Calculations on MgSeO₄ in I4̄ with SevenNet-l3i5+D3(BJ) (machine-learned potential) yield an elastic constant C44 of 5.19 GPa, a Poisson's ratio (Hill average) of 0.267, a longitudinal speed of sound in a polycrystal of 2.679 km/s, a transverse speed of sound in a polycrystal of 1.511 km/s and an elastic Debye temperature of 190.0 K.
Calculations on Hf2Ir in I4/mmm with PET-MAD-S 1.6 (machine-learned potential) yield an elastic constant C44 of 85.12 GPa, a Poisson's ratio (Hill average) of 0.342, a longitudinal speed of sound in a polycrystal of 3.567 km/s, a transverse speed of sound in a polycrystal of 1.747 km/s and an elastic Debye temperature of 220.1 K.
With PET-OMat-S (machine-learned potential), we obtain for SrSe₃ in P4̄2₁m an elastic constant C44 of 17.62 GPa, a Poisson's ratio (Hill average) of 0.260, a longitudinal speed of sound in a polycrystal of 3.395 km/s, a transverse speed of sound in a polycrystal of 1.933 km/s and an elastic Debye temperature of 214.1 K.
With PET-OMat-S (machine-learned potential), we obtain for TiV₄Mo₃ in P4/mmm an elastic constant C44 of 14.88 GPa and a Poisson's ratio (Hill average) of 0.428.
With PET-OMat-S (machine-learned potential), we obtain for Hg₃SSeTe in P3m1 an elastic constant C44 of 10.84 GPa, a Poisson's ratio (Hill average) of 0.351, a longitudinal speed of sound in a polycrystal of 2.779 km/s, a transverse speed of sound in a polycrystal of 1.330 km/s and an elastic Debye temperature of 140.9 K.
Calculations on GaAl₄Sb₂As₃ in R3m with PET-OMat-S (machine-learned potential) yield an elastic constant C44 of 29.62 GPa, a Poisson's ratio (Hill average) of 0.254, a Vickers hardness (empirical estimate) of 4.935 GPa, a longitudinal speed of sound in a polycrystal of 4.920 km/s, a transverse speed of sound in a polycrystal of 2.826 km/s and an elastic Debye temperature of 314.6 K.
With r2SCAN meta-GGA, we obtain for ScBiSbInO₆ in R3 an elastic constant C44 of 26.59 GPa, a highest zone-centre vibration of the computed cell of 692.0 cm⁻¹, a Poisson's ratio (Hill average) of 0.207, a longitudinal speed of sound in a polycrystal of 3.817 km/s, a transverse speed of sound in a polycrystal of 2.319 km/s and an elastic Debye temperature of 310.0 K.
Calculations on CsK₂InCl₆ in R3̄ with BLYP yield an elastic constant C44 of 5.63 GPa, a highest zone-centre vibration of the computed cell of 236.3 cm⁻¹, an energy of mixing from K3InCl6 and Cs3InCl6 in the R-3 structure of 6.738 meV/atom, a Poisson's ratio (Hill average) of 0.299, a longitudinal speed of sound in a polycrystal of 2.906 km/s and a transverse speed of sound in a polycrystal of 1.555 km/s.
With BEEF-vdW, we obtain for TaIrSi in F4̄3m an elastic constant C44 of 103.5 GPa, a Poisson's ratio (Hill average) of 0.326, a longitudinal speed of sound in a polycrystal of 5.030 km/s, a transverse speed of sound in a polycrystal of 2.554 km/s and an elastic Debye temperature of 327.9 K.
Calculations on Hf₂NbInC in P4/mmm with PET-OMat-S (machine-learned potential) yield an elastic constant C44 of 42.64 GPa, a Poisson's ratio (Hill average) of 0.339, a longitudinal speed of sound in a polycrystal of 4.500 km/s, a transverse speed of sound in a polycrystal of 2.221 km/s and an elastic Debye temperature of 283.8 K.
Calculations on cubic antiperovskite Rb₃OBr with DFT (PBEsol) yield an elastic constant C44 of 8.23 GPa, a Poisson's ratio (Hill average) of 0.250, a longitudinal speed of sound in a polycrystal of 3.058 km/s, a transverse speed of sound in a polycrystal of 1.766 km/s and an elastic Debye temperature of 183.1 K.
Calculations on ZnInAlS₄ in I4̄ with PET-OMat-S (machine-learned potential) yield an elastic constant C44 of 33.20 GPa, a Poisson's ratio (Hill average) of 0.252, a longitudinal speed of sound in a polycrystal of 4.487 km/s, a transverse speed of sound in a polycrystal of 2.583 km/s and an elastic Debye temperature of 298.8 K.
Calculations on Li₂MgZnSb₂ in P4̄m2 with PET-OMat-S (machine-learned potential) yield an elastic constant C44 of 27.17 GPa, a Poisson's ratio (Hill average) of 0.241, a longitudinal speed of sound in a polycrystal of 4.141 km/s, a transverse speed of sound in a polycrystal of 2.418 km/s and an elastic Debye temperature of 279.3 K.
Calculations on SnSi₃O₈ in P4̄ with SevenNet-l3i5+D3(BJ) (machine-learned potential) (remark: doubtful: the cell is unstable against strain in DFT) yield an elastic constant C44 of 4.23 GPa and a Poisson's ratio (Hill average) of 0.277.
With PET-OMat-S (machine-learned potential), we obtain for Ge₃Si₁₁ in R3m an elastic constant C44 of 51.40 GPa, a Poisson's ratio (Hill average) of 0.214, a Vickers hardness (empirical estimate) of 8.653 GPa, a longitudinal speed of sound in a polycrystal of 7.277 km/s, a transverse speed of sound in a polycrystal of 4.391 km/s and an elastic Debye temperature of 523.7 K.
Calculations on Li₃AgCl₄ in R3m with PET-OMat-S (machine-learned potential) yield an elastic constant C44 of 7.64 GPa, a Poisson's ratio (Hill average) of 0.361, a longitudinal speed of sound in a polycrystal of 3.721 km/s, a transverse speed of sound in a polycrystal of 1.736 km/s and an elastic Debye temperature of 206.2 K.